Simulation summary

r²SCAN predicts that the amorphous zirconia/InPb interface (remark: a learned potential made the glass) has an electrode work function (WF) after interface cleavage of 3.841 eV and an unrelaxed W_sep of 0.302 J m⁻².
r2SCAN+rVV10 with HSE06 band edges gives Fd-3m LaRh2(111) on R-3m MgAl2Se4(0001) (remark: this method failed a lab check: a barrier's change between two metals on one substrate) an n-type SBH of -0.06 eV and a p-type SBH of 2.02 eV.